interstitial hydrogen in amorphous InGaZnO4 quenched at 270 K/ps, +1 charge, hydroxyl H on an O linked to Zn at 2.11 Å and In at 2.20, 2.24 Å, next O at 2.59 Å from H by r2SCAN meta-GGA (remark: a learned potential made the glass; this method's wavenumbers just missed their lab check) => O-H stretching vibration wavenumber without anharmonic correction 3766 1/cm, O–H bond distance 0.965 angstrom, Bader net charge on hydrogen 0.59 e
H at an interstitial site in amorphous In-Ga oxide (In:Ga = 2:1 at. ratio), -1 charge, hydroxyl H on an O linked to In at 2.18, 2.23, 2.32 Å, next O at 1.84 Å from H by r2SCAN meta-GGA (remark: a learned potential made the glass; this method's wavenumbers just missed their lab check) => O-H stretching vibration wavenumber without anharmonic correction 3420 1/cm, O–H bond distance 0.980 angstrom, Bader net charge on hydrogen 0.60 e
interstitial hydrogen in amorphous indium gallium zinc oxide (In:Ga:Zn = 1:1:2), -1 charge, hydroxyl H on an O linked to Zn at 2.00, 2.03, 2.11 Å, next O at 1.67 Å from H by r2SCAN meta-GGA (remark: a learned potential made the glass; this method's wavenumbers just missed their lab check) => O-H stretching vibration wavenumber without anharmonic correction 3268 1/cm, O–H bond distance 0.986 angstrom, Bader net charge on hydrogen 0.61 e
H at an interstitial site in amorphous In-Ga oxide (In:Ga = 1:2 at. ratio), charge +1, hydroxyl configuration, O coordinated to Ga at 1.93 Å and In at 2.41 Å, second-nearest O to H at 2.54 Å by r2SCAN meta-GGA (remark: a learned potential made the glass; this method's wavenumbers just missed their lab check) => O-H stretching vibration wavenumber without anharmonic correction 3681 1/cm, O–H bond distance 0.971 angstrom, Bader net charge on hydrogen 0.59 e
H at an interstitial site in amorphous In-Ga oxide (In:Ga = 1:5 at. ratio), +1 charge state, OH with O bonded to Ga×2 (1.94/2.02 Å), d(H···O) = 2.08 Å to the next O by r2SCAN meta-GGA (remark: a learned potential made the glass; this method's wavenumbers just missed their lab check) => O-H stretching vibration wavenumber without anharmonic correction 3605 1/cm, O–H bond distance 0.974 angstrom, Bader net charge on hydrogen 0.61 e